Computed values

Calculations on the aqueous cleavage of the Al-O bond of [C2H8AlO8]⁺ (SMILES O=C1[O][Al+:1](<-[OH2])(<-[OH2])(<-[OH2])(<-[OH2:2])[O]C1=O, between its mapped atoms) by water (water ligand exchange in neat water with 3 additional explicit waters) with LC-ωPBE-D3(BJ)/SMD//B3LYP-D4 (remark: this method missed its lab check; ωB97M-V's barriers on metals are below measured ones) yield a Δ‡G at 25 °C (greatest increase from the reactants or any preceding local minimum) of 34.2 kJ mol⁻¹ and a base-10 logarithm of the per-bond Eyring rate (s⁻¹) in neat water at 25 °C of 6.8.

Calculations on Si-Ge bond oxidation in SiGe (modeled as a SiH(GeH3)(OH)-GeH3 cluster) by peracetic acid (PAA) in aqueous solution (stepwise oxidation mechanism, 3 additional explicit waters, etchant concentration 1 mol/L) with LC-ωPBE-D3(BJ)/SMD//B3LYP-D4 (remark: this method missed its lab check; ωB97M-V's barriers for Ge and SiGe are far above those from measured etch rates) yield a Δ‡G at 25 °C (greatest increase from the reactants or any preceding local minimum) of 97.3 kJ mol⁻¹ and a common logarithm of the transition-state theory (TST) rate per bond per second in 1 molar etchant at 25 °C of -4.3.

With PBE0-D3(BJ)/SMD//B3LYP-D4, we obtain for the aqueous cleavage of the Si-Si bond of SiH2(OH)-SiH2OH (a cluster model of silicon) by F⁻ (3 further explicit waters, etchant at 1 mol/L, an alternative to the lowest path found, associative path) (remark: this method missed its lab check) a Δ‡G at 25 °C (greatest increase from the reactants or any preceding local minimum) of 74.4 kJ mol⁻¹.

Calculations on Zn–O bond scission in Zn(OH)(H2O)2–OZn(OH)(H2O)2 by the H2PO4⁻ ion in water (cluster model of In-, Ga-, Zn- or Sn-based oxides like IGZO or ITO) (with 3 extra explicit water molecules and 1 M etchant, route where the new group first attaches to the metal) with ωB97M-V/C-PCM//B3LYP-D4 (remark: this method missed its lab check; the metal has fewer neighbors than in many solids, so may react far more easily than its film; the metal may hold too few waters; ωB97M-V's barriers on metals are below measured ones; forms with a further bridge, which can be much lower, were left out) yield a Δ‡G at 25 °C (greatest increase from the reactants or any preceding local minimum) of 38.5 kJ mol⁻¹ and a common logarithm of the transition-state theory (TST) rate per bond per second in 1 molar etchant at 25 °C of 6.0.